Task: estimate the GGA-PBEsol result for TiNbRu2 intermetallic (space group Fm-3m).
Answer: Fermi-surface average of v_F 3.173 10⁵ m/s, Hill-averaged shear modulus G_H 73.79 GPa, polycrystalline Young's modulus (Hill) 201.2 GPa, C11 324.7 GPa, C12 205.9 GPa and C44 85.33 GPa

Task: estimate the PET-OMAD-S (machine-learned potential) result for CsTe (space group Pbam).
Answer: cell volume per atom 42.5 A^3/atom

Task: estimate the r²SCAN-L result for MgAgSe2O6 (space group C2/m).
Answer: cell volume per atom 14.7 A^3/atom

Q: What does SevenNet-l3i5 (machine-learned potential) give for In4AlPSb4 (space group R3m)?
A: The bulk modulus is 41 GPa.

Q: What does r²SCAN give for cesium silver zirconium sulfide (Cs2Ag2ZrS4) (space group C222)?
A: The hole effective mass (harmonic mean over directions) is 0.922 m_0 and the frequency of the highest optical mode at Γ in the computed cell is 367.1 cm⁻¹.

Q: What does DFT-LDA give for TiAs2S6 (space group R3) (ε_biax = +1.5% in the (0001) plane)?
A: The cell volume per atom is 23.0 A^3/atom.

Q: What does r²SCAN give for FeNi4Ge3 (space group P4/mmm)?
A: The bulk modulus is 162 GPa.

Q: What does HSE give for MnIr3 intermetallic (space group P2/m)?
A: The net magnetization is 0.00 μB per atom.

Q: What does SevenNet-l3i5 (machine-learned potential) give for ScInOSe2 (space group P4/nmm)?
A: The formation enthalpy is -1.65 eV per atom.

Task: estimate the PET-OMat-S (machine-learned potential) result for KTlPdCl3Br (space group Pm).
Answer: formation enthalpy -1.22 eV per atom

Q: What does r²SCAN give for ordered MgS0.25Te0.75 (space group Cm) (ε_biax = +1% in the (001) plane)?
A: The cell volume per atom is 30.9 A^3/atom.

Task: estimate the HSE result for wurtzite cadmium sulphide (ε_biax = +3% in the (0001) plane).
Answer: calculated smallest direct gap 2.078 eV
Experimentally, unstrained CdS (P63mc) has a band gap of 2.4 eV (295 K).

Q: What does GGA-PBEsol give for CsKRb2Ag4Te4 (space group I4mm)?
A: The conduction-band effective mass is 0.14 m_0.

Task: estimate the GGA-PBEsol result for iridium palladium nickel germanide (IrPdNi2Ge2) (space group P4mm).
Answer: lowest zone-center optical phonon frequency (negative if imaginary) 92.86 cm⁻¹, 300 K lattice-scattering resistivity in the basal plane 36.62 micro-ohm cm, phonon contribution to the c-axis resistivity at room temperature 37.91 micro-ohm cm, EPC constant λ 0.376 and electronic MFP λ_e (T = 300 K) 4.888 nm

Task: estimate the r²SCAN result for rubidium potassium lanthanum bromide (RbK2LaBr6) (space group R3) (remark: without LO-TO splitting).
Answer: highest-frequency Γ mode without LO–TO splitting 159 cm⁻¹

Q: What does r²SCAN give for AlBN2 (space group R3m) (pressure: 5 GPa)?
A: The lattice constant a is 2.829 Å, the cell parameter along the c axis is 27.76 Å, the crystallographic density D_x is 3.409 g cm⁻³, the mean NN distance is 1.645 Å, the d_min(N–first shell) is 1.514 Å and the largest N–ligand distance in the first coordination shell is 1.864 Å.